First-principles data

DFT-r2SCAN gives one hydrogen atom at an oxygen vacancy site in amorphous InGaZnO$_4$ with a low density of 4.75 g/cm³ (site average) (remark: a learned potential made the glass; not checked against measurements; the RPA puts such levels lower in energy; some of its traps are shallow in r2SCAN, and may ionise in a larger cell) a transition level below conduction band (+1/-1) of -0.53 eV and a transition level below conduction band (+1/-1, after any downhill hop at each charge) of -0.65 eV.
r2SCAN on HSE06 geometries predicts that the $\mathrm{Au_{i}}$ defect in alpha-quartz SiO$_2$ (charge 0, spin 1/2, about C1 symmetry, nucleus: Au with 4 O at 2.33 to 2.65 Å and 1 Si at 2.42 Å, part of the defect and with the most spin) (remark: this charge is never the stable one) has a net spin on the atom (in its Voronoi cell) of 0.413 electrons.